Calculated properties

crystal; symmetry; case; functional; remark; result
In₄SeS₂; #166; -; HISS; -; calculated band gap 0.00 eV
RbAuTeSe₂; #15; -; OFR2; -; energy of formation -0.49 eV per atom
ZrFeGa₅; #123; -; WC; -; volume 15.9 Å³ per atom
Cr3WTi2C6; C2/m; -4.5% uniaxial strain along [010], other dimensions held; DFT (r2SCAN); -; "density of states within about 0.4 eV of the Fermi level 0.410 states/eV per atom; spin polarisation near the Fermi level 37.92 %; largest spin moment on one atom 2.142 μB; energy relative to the unstrained cell 33.89 meV/atom; uniaxial stress, positive in tension -25.52 GPa"
Cu₅AuSn₂; #38; -1.5% (001) biaxial strain; DFT (r2SCAN); -; volume 14.9 Å³ per atom
Ni₈N; #225; -; MACE-MPA-0 (machine-learned potential); -; energy of formation 0.04 eV per atom
In3BP4; Amm2; on the lattice of Ga3BP4; hybrid DFT (HSE06); -; calculated smallest direct gap 0.865 eV
Rb₂MgCdF₆; #225; -2% (001) biaxial strain; hybrid DFT (HSE06); -; volume 15.0 Å³ per atom
BaAg₂GeSSe₃; #8; -2.25% uniaxial strain parallel to [100]; DFT (r2SCAN); -; calculated smallest direct gap 0.935 eV
HfPdCoGa; #216; -; DFT (PBEsol); without LO-TO splitting; top optical phonon 176 cm⁻¹
Sr₂Pd₃ZnGa₄; #115; -; PET-OMat-S (machine-learned potential); -; volume 20.7 Å³ per atom
Ag₄SiGeS₆; #8; at 6 gigapascals; DFT-LDA; -; hole mass (harmonic mean over directions) 0.817 m_e
K₂MgCoH₆; #164; -; GAM; -; volume 14.6 Å³ per atom
FrRbMnF₅; #47; -; AK13; -; "hole mass (harmonic mean over directions) 2.996 m_e; largest spin moment on one atom 3.792 μB"
LiAg₂PCl₆; #146; -; WC; doubtful; hole mass (harmonic mean over directions) 1.414 m_e
Cd2Mg2SSe3; P3m1; -; DFT (PBEsol); doubtful; static permittivity 8.6